First-principles data

Task: estimate the r²SCAN result for Li2BaCaP2 (space group P-3m1) (at 300 K).
Answer: ω at 50% κ<sub>ph</sub> accumulation 41 cm⁻¹ and ω at 90% κ<sub>ph</sub> accumulation 204 cm⁻¹

Task: estimate the r²SCAN result for ScAlCO (space group P63mc) (at 600 K).
Answer: ω at 50% κ<sub>ph</sub> accumulation 136 cm⁻¹ and ω at 90% κ<sub>ph</sub> accumulation 313 cm⁻¹

Task: estimate the r²SCAN result for Ba<sub>4</sub>O<sub>3</sub>F<sub>2</sub> (space group C2/m) (at a temperature of 300 K).
Answer: ω at 50% κ<sub>ph</sub> accumulation 40 cm⁻¹ and ω at 90% κ<sub>ph</sub> accumulation 129 cm⁻¹

Task: estimate the r²SCAN result for Cu<sub>2</sub>SrO<sub>4</sub> (space group I4<sub>1</sub>/a) (at a temperature of 300 K).
Answer: ω at 50% κ<sub>ph</sub> accumulation 66 cm⁻¹ and ω at 90% κ<sub>ph</sub> accumulation 145 cm⁻¹